{"formula": "gaseous trimethylphosphine (PMe3)", "case": "P atom (bonded to 3 C), isolated molecule", "xc": "all-electron r2SCAN ΔSCF on r2SCAN+rVV10 geometries", "EB(P 2p3/2) − EB(P 2p3/2 of P bonded to 3 H in gas-phase PH3) [eV]": -1.22}
{"formula": "amorphous HfO2 bearing 6.7 OH groups per square nanometer", "case": "P atom (in C4H10O3P; bonded to 3 O and C) of reacted BuPO3H2 (split into C4H10O3P (on Hf) and H (on O)), coverage 0.42 × 10¹⁴ cm⁻²", "xc": "HSE06 ΔSCF on r2SCAN+rVV10 geometries", "remark": "not checked against measurements; one small patch, and a learned potential made the glass; other products may be lower", "core-level P 2p3/2 binding-energy shift (relative to P bonded to 3 O and C in gaseous BuPO3H2) [eV]": -1.75}